DFT results

Calculations on the (010) surface of potassium manganese chloride KMnCl3 (P21/m, No. 11) (7.8 Å thick film) with GGA-PBEsol (remark: not the ground state) yield a surface formation energy of 0.12 J/m².

With PET-OMat-S (machine-learned potential), we obtain for a (001)-oriented intermetallic CoGa2 surface (Cmcm, No. 63) (17.2 Å thick film) a surface formation energy of 1.22 J/m².

With HSE06 hybrid DFT, we obtain for a (100)-oriented Cu2GeSe3 surface (Cmc21, No. 36) (17.5 Å thick film) a surface formation energy of 0.17 J/m².

Calculations on a (10-10)-oriented Zr3C2N surface (P-3m1, No. 164) (5.7 Å thick film) with r2SCAN meta-GGA yield a surface formation energy of 3.76 J/m².

Calculations on the (11-20) surface of yttrium carbide Y2C (P-3m1, No. 164) (3.5 Å thick film) with MACE-MPA-0 (machine-learned potential) yield a surface formation energy of 0.78 J/m².

Calculations on the (101) surface of Zr5Al3 (I4/mcm) (12.0 Å film) with MACE-MPA-0 (machine-learned potential) yield a surface formation energy of 1.61 J/m².

With r2SCAN+SOC, we obtain for a (010)-oriented intermetallic HfPd8Al2 surface (Immm, No. 71) (10.3 Å thick film) (remark: doubtful: it includes the strain energy of another functional's geometry) a surface formation energy of 1.93 J/m².

Calculations on a (001)-oriented intermetallic CaGa2Al surface (Pnma, No. 62) (11.2 Å thick film) with SevenNet-0 (machine-learned potential) yield a surface formation energy of 0.57 J/m².

With GAM, we obtain for the (100) surface of U2Pt2In (P42/mnm) (14.8 Å film) (remark: doubtful: it includes the strain energy of another functional's geometry) a surface formation energy of 1.58 J/m².

Calculations on a (10-10)-oriented intermetallic Nb2RhAl3 surface (P63/mmc, No. 194) (9.0 Å thick film) with GGA-PBEsol yield a surface formation energy of 2.06 J/m².

With HSE06 hybrid DFT, we obtain for the (110) surface of barium scandium gold sulfide BaScAuS3 (Cmcm, No. 63) (7.6 Å thick film) (remark: doubtful: it includes the strain energy of another functional's geometry) a surface formation energy of 0.37 J/m².

With PET-OMat-S (machine-learned potential), we obtain for a (11-20)-oriented intermetallic LaAgPb surface (P63mc, No. 186) (7.3 Å thick film) a surface formation energy of 0.82 J/m².

With r2SCAN+SOC, we obtain for a (101)-oriented intermetallic CaV2Ga4 surface (I4/mmm, No. 139) (8.1 Å thick film) (remark: doubtful: it includes the strain energy of another functional's geometry) a surface formation energy of 1.46 J/m².

With HISS, we obtain for a (001)-oriented YGeBi surface (Cmcm, No. 63) (8.3 Å thick film) (remark: doubtful: it includes the strain energy of another functional's geometry) a surface formation energy of 0.73 J/m².

Calculations on the (100) surface of LuBiO3 (Pnma) (9.1 Å film) with SevenNet-0+D3(BJ) (machine-learned potential) yield a surface formation energy of 1.17 J/m².

With SevenNet-l3i5+D3(BJ) (machine-learned potential), we obtain for the (001) surface of α-cristobalite BeF2 (P41212) (9.9 Å film) a surface formation energy of 0.84 J/m².